According to DFT-HSE06, a boron–boron defect pair (B_Si–B_Si) in α-quartz SiO2 (P3_221, #154) (charge -1, spin 1/2, about C1 symmetry, nucleus: O with 1 B at 1.43 Å and 1 Si at 1.59 Å, 2.4 Å from the atom with the most spin) has a ¹⁷O HFC principal value Aii (lowest in magnitude) of 1.32 MHz, a ¹⁷O A-tensor eigenvalue of intermediate magnitude of 1.79 MHz, a ¹⁷O HFC principal value Aii (greatest in magnitude) of -16.0 MHz and a core contribution to the ¹⁷O Fermi contact term of 4.53 MHz.